Calculated properties

| formula | symmetry | system | theory | ΔE_PBE vs. competing-phase mixture [meV atom⁻¹] |
|---|---|---|---|---|
| InTiAsO6 | #149 | compare: mixture | PBE against the same mixture | 47 |
| Sr3MgV2O9 | #164 | compare: mixture | PBE against the same mixture | 120 |